At the HSE level, Mg4ZnCdO6 (space group C2/m, no. 12) shows a calculated minimum vertical band gap of 4.242 eV.